{"compound": "H-free a-SiO_xC_y with 9 at.% C (cell composition Si42C10O64)", "system": "reaction Si-C + H2O → Si-OH + H-C of one molecule with one Si-C bond, at one 1.89 Å bond picked as typical, with the attacked Si bonded to 3 O and 1 C, and the leaving C to 4 Si at angles of 107°, 114° and 117° to the bond, at the transition state", "method": "r2SCAN+rVV10", "remark": "the glass is a bond-switching model", "imaginary wavenumber with the rest of the glass held still [cm-1]": 953, "distance from the attacked Si to the leaving C [Å]": 2.31, "distance from the attacked Si to the molecule's O [Å]": 1.87, "distance from the molecule's O to the transferred H [Å]": 1.27, "distance from the leaving C to the transferred H [Å]": 1.32}